Computed values

formula	space group	case	functional	remark	result	expt.
Sr3LaO4	C2/m	-	SOGGA	-	volume per atom 16.6 Å³/atom	-
Nb₃Fe₂Pd	P4/mmm	-	DFT-HSE06	-	net magnetization 0.70 μ_B/atom	-
Te	P3₁21	[0001] axis strained uniaxially by -1%	PBEsol+D3(BJ)	doubtful: it relaxed to a cell whose proportions differ from the given one's by over 8%	lowest ω_opt(Γ) (< 0 if imaginary) 73.85 cm⁻¹	-
Zr3CoNi2Al3	P-62m	-	optB86b-vdW	-	electronic DOS in a window of about ±0.2 eV centered on the Fermi energy 0.721 states/eV per atom	-
SrCa₂NP	P4/mmm	-	DFT-PBEsol	-	ΔH_f -1.00 eV atom⁻¹	-
rock-salt AgCl	Fm3̄m	-	evGW0@PBEsol	-	calculated bandgap energy 2.34 eV	band gap = 3.25 eV (rock salt, indirect)
KGaSi	P6₃/mmc	-	DFT-r2SCAN	-	volume per atom 27.0 Å³/atom	-
ZrHf₂Mo	P4/mmm	same cell size and shape as ZrTi₂Mo	DFT-HSE06	-	calculated bandgap energy 0.00 eV	-
Rb₄HCl₂Br	P2/m	[100] axis strained uniaxially by +1%	DFT-r2SCAN	-	volume per atom 36.3 Å³/atom	-
VCu	Pm3̄m	same cell size and shape as VRu	DFT (LDA)	-	calculated bandgap energy 0.00 eV	-
MgCd3Hg2Te6	P3m1	+1.2% uniaxial strain along [1-100]	TPSSh	-	calculated bandgap energy 0.77 eV	-
Ta₂NbC₃	Amm2	-	optB88-vdW	-	electronic DOS in a window of about ±0.4 eV centered on the Fermi energy 0.751 states/eV per atom	-